Computed values

ullmannite (NiSbS), (001)-oriented surface, 5.9 Å slab by PET-OMat-S (machine-learned potential) => γ$_{surf}$ 0.4 J/m²
rhombohedral VWCN(11$\bar{2}$0) [R3m, #160], 7.6 Å slab by PBE => γ$_{surf}$ 2.2 J/m²
monoclinic Ga$_{2}$Al$_{2}$SiO$_{8}$(001) [C2/m, #12], 15.0 Å slab by PBEsol (remark: doubtful: it includes the strain energy of another functional's geometry) => γ$_{surf}$ 2.0 J/m²
hexagonal NbP(11$\bar{2}$0) [P$\bar{6}$m2, #187], 6.7 Å slab by LDA (remark: doubtful: it includes the strain energy of another functional's geometry) => γ$_{surf}$ 2.6 J/m²